- Rh at the Σ5 (310)[001] symmetric tilt grain boundary in fcc Cu, one solute atom per 0.81 nm²: GGA-PBEsol (remark: the same calculation in r2SCAN missed its lab check) E$_{seg}$ at the most favorable segregation site, relative to a substitutional site in bulk Cu (negative if bound) -0.26 eV